When Cu4Ag4Ge (No. 139) is calculated with HSE, the calculated band gap Eg is 0.0 eV.

We ran PBEsol+D3(BJ) on ordered In0.25Ga0.5Al0.25P (No. 111) and found that its volume is 21 Å³ per atom.